compound  case  functional  remark  defect level (0/-1) above EV of 4H-SiC [eV]
C on Si's site near the interface of nitrided SiO2 on the polar faces of 4H-SiC  1.1 Å into the 4H-SiC from interface 2, the C face, (000-1), of 4H-SiC against nitrided SiO2, at a site bonded to 2 C + 2 N  TASK  one site in one model; includes a wider rearrangement of the stack; the same calculation in HSE06 missed its lab check  1.36